First-principles data

half-Heusler TaFeSb (F-43m); PBEsol; average electron effective mass 0.34 m_0
trigonal PbSiGe2 (P3m1), +0.75% biaxial strain in the (0001) plane; PBE (remark: doubtful); Fermi velocity averaged over the Fermi surface 3.892 10⁵ m/s
cristobalite-type BPO4 (I-4), +2.25% biaxial strain in the (001) plane; GW (G0W0 from PBE); calculated minimum direct energy gap 10.62 eV
monoclinic Si11C (Pm), -1% biaxial strain in the (001) plane; r2SCAN; a-axis lattice constant 6.390 Å; cell parameter along the b axis 3.683 Å; c lattice constant 9.167 Å; D_calc 2.470 g/cm^3; mean nearest-neighbour (NN) spacing 2.190 Å; minimum first-shell coordination distance d_min of Si 1.940 Å